Crystal & Symmetry & Method & Distance to the next valence band [eV] \\
\hline
KTeF$_5$ (potassium pentafluorotellurate) & Pbcm, No. 57 & DFT-r2SCAN & 0.00 \\
ErMoO$_4$Br & P-1, No. 2 & DFT-r2SCAN & 0.51 \\
RbCu$_3$Se$_2$ & P-3m1, No. 164 & r²SCAN+rVV10 & 0.00 \\
CsAlSnF$_6$ & Cm, No. 8 & DFT-r2SCAN & 1.85 \\
AgIn(SeO$_4$)$_2$ & C2/m, No. 12 & DFT-r2SCAN & 0.23 \\
TlSnAsF$_6$ & P3, No. 143 & r²SCAN+rVV10 & 1.42 \\
ZnSnP$_4$O$_{12}$ & C2/c, No. 15 & DFT-r2SCAN & 0.00 \\
AuScO3 & Cmmm & DFT-r2SCAN & 0.54 \\
BaAl2Si2O8 & P-3m1 & DFT-r2SCAN & 0.07 \\
CaLaCuSeS$_2$ & Cmcm, No. 63 & DFT-r2SCAN & 0.00 \\
C19H14NOPS & P-1 & r²SCAN+rVV10 & 0.00 \\
C4H2O4N2 & P21/c & r²SCAN+rVV10 & 0.00 \\